| compound | case | functional | remark | minimum migration barrier over directions, relative to the bulk value [eV] | migration barrier in the easiest direction minus the bulk's, plus the segregation energy [eV] |
|---|---|---|---|---|---|
| diffusion of the Al self-interstitial along the coincidence interface of RuAl(110) with Ti(0001) | 10:18 lattice match, 5.3° rotation, strains of -2.2% and -4.2% in Ti | RPBE | the same calculation in r2SCAN missed its lab check; an idealized interface; metastable, as the host can rebuild around the defect; a path might leave an antisite behind; may depend on the cell's width; the defect's lowest form includes an antisite, and might come apart | 1.64 | -0.16 |